1. TaAlGe [F222]: r2SCAN field gradient Vzz (Al) -2.81 ×10²¹ V/m², field gradient's asymmetry (Al) 0.47, quadrupole coupling size (Al) 9.95 MHz, highest NQR line (Al) 2.87 MHz, field gradient Vzz (Ge) -8.77 ×10²¹ V/m², field gradient's asymmetry (Ge) 0.34